First-principles data

Compound & Symmetry & Case & Functional & Remark & Result \\
\hline
HfPoSe4 & No. 10 & - & r2SCAN+rVV10 & - & E_exf per unit area 17.2 meV/Å²; layer exfoliation energy (ΔE_exf) 77 meV/atom; monolayer ionization potential 6.18 eV \\
Sr2CeO4 & Pbam & (100) surface, ending in O over O and Sr & r2SCAN & - & offset of occupied surface levels above the VB edge 0.23 eV; azimuthally averaged tensile surface stress -0.2 N/m \\
YBiO3 & No. 62 & V_O center, Wyckoff 8d, x = 0.18, y = 0.57, z = 0.66, optimal growth conditions for forming this defect & r2SCAN with HSE06 band edges & further charges may be stable & formation energy at the VBM for charge state +2 -1.53 eV; formation energy at the VBM for charge state +1 0.57 eV; formation energy at the VBM for charge state 0 2.49 eV \\
Ba2Si3O8 & No. 4 & neutral V_Ba center, Wyckoff 2a, (x, y, z) = (0.08, 0.95, 0.61), Ba-rich chemical potentials & r2SCAN & - & E_f (unrelaxed) 11.70 eV; net magnetic moment change Δμ 2 μB \\
6H-perovskite Ba3FeIr2O9 (10-10) & - & terminated by half a layer of Ba2Fe2, with O beneath & r2SCAN & - & E_vac − EF 3.40 eV \\
AuAsO4 & C2/c & S on O's site, site 8f at 0.02 0.23 0.07, in equilibrium with the phases into which the crystal would decompose & r2SCAN with HSE06 band edges & - & formation energy with the Fermi level at midgap 4.94 eV \\
TiCr2 (111) & No. 227 & terminated by 3 Cr, with Ti beneath & r2SCAN & - & E_vac − EF 4.95 eV \\
Tl2CS3 (11-1) & No. 15 & S-terminated, with TlS beneath & r2SCAN+rVV10 & - & azimuthally averaged tensile surface stress 0.2 N/m \\
Ga4SiO8 & No. 12 & Ga_i center & r2SCAN with HSE06 band edges & further charges may be stable & PL band width W(300 K) for hole capture by the +1 state 0.75 eV \\
Hf2AlN (10-14) & No. 166 & Hf-terminated, with AlN beneath & r2SCAN & - & surface energy σ 1.49 J/m2 \\
C18H12Lu2O14 & No. 2 & S_O center, Wyckoff position 2i (0.25, 0.99, 0.61), chemical potentials set by the decomposition products & r2SCAN+rVV10 with HSE06 band edges & - & formation energy at the VBM for charge state +1 0.18 eV; formation energy at the VBM for charge state 0 0.99 eV \\
Cu2Zn0.25Co0.75GeS4 & No. 121 & random alloy & r2SCAN & - & ΔEf -0.48 eV per atom \\
YPtSn (0001) & No. 189 & Pt2Sn3-terminated, with Y3Pt beneath & r2SCAN & - & E_vac − EF 4.76 eV \\
karrooite (MgTi2O5) & No. 63 & Ti_i center & r2SCAN with HSE06 band edges & further charges may be stable & unpaired-electron count n_unp at a net charge of +4 0.00; unpaired-electron count n_unp at a net charge of +3 1 \\
Ba8IrPt2Au & Cmmm & (001) surface, ending in Pt over 2 Ba & r2SCAN & - & E_vac − EF 2.37 eV \\
Cu3Ga3Te4Se2 & No. 5 & F_Te center, 4c (0.08, 0.75, 0.09) & r2SCAN+rVV10 with HSE06 band edges & - & transition level ε(+/-) measured from the VBM 0.59 eV; transition level ε(+/-) measured down from the CBM 0.72 eV \\
Bi2SnS4 & No. 166 & - & r2SCAN+rVV10 & - & V/N 25.6 Å³ per atom \\
AgBS2 & C2/c & (010) surface, ending in 2 S over Ag, from the bulk band edges & r2SCAN+rVV10 & - & electron affinity χ 3.88 eV \\
MAB phase Mn2AlB2 (001) & - & terminated by half a layer of Mn, with AlB2 beneath & r2SCAN & - & E_vac − EF 3.64 eV \\
CaF2 & Fm-3m & Na on Ca's site next to O on F's site & HSE06 & the host may rearrange around Na_Ca–O_F(+1); the host may rearrange around Na_Ca–O_F(0) & transition level ε(+/0) measured from the VBM 1.78 eV; transition level ε(+/0) measured down from the CBM 7.67 eV \\
Mg2Al2Te2S3 & No. 164 & - & r2SCAN+rVV10 & - & computed electronic band gap of a single layer 2.89 eV; computed monolayer direct band gap 3.43 eV; computed monolayer bandgap with SOC 2.64 eV \\
SrLaCrO4 (110) & No. 107 & terminated by half a layer of O, with SrLaCrO2 beneath & r2SCAN+U & - & offset of occupied surface levels above the VB edge 0.18 eV; surface LUMO depth below the bulk conduction band minimum 0.24 eV; azimuthally averaged tensile surface stress 0.6 N/m \\
Sr3AsN (100) & No. 62 & terminated by 2 Sr, with As beneath & r2SCAN+rVV10 & The ionisation energy lies outside the usual range, so it may be wrong & surface energy σ 0.77 J/m2 \\
Ca3BN3 & No. 123 & O_N center, 1c (0.5, 0.5, 0) & HSE06 & - & transition level ε(+/0) measured from the VBM 1.30 eV; transition level ε(+/0) measured down from the CBM 0.02 eV \\